With r²SCAN+rVV10, we obtain for the reaction As-Se + NH3 → As-NH2 + H-Se of one molecule with one As-Se bond in vitreous As2Se3 (at one 2.43 Å bond picked for a low transition state and for a low product, with the attacked As bonded to 3 Se, and the leaving Se to 2 As at an angle of 91° to the bond, with the molecule beside it, before it reacts) (remark: a learned potential made the glass) a distance from the attacked As to the leaving Se of 2.44 Å, a distance from the attacked As to the molecule's N of 3.85 Å, a distance from the molecule's N to the transferred H of 1.02 Å and a distance from the leaving Se to the transferred H of 3.15 Å.